Calculated properties

When Sn₂Si (Imma, orthorhombic) is calculated with MS2, the density of electronic states g(E) within roughly 0.4 eV on either side of the Fermi level is 0.089 states/eV per atom.
We ran WC on the neutral point defect v_{S} (site 1 of 3) in ordered ZnS₀.₅Se₀.₅ (Cm, monoclinic) (36-atom cell, from the pure elements) and found that its formation enthalpy is 3.9 eV.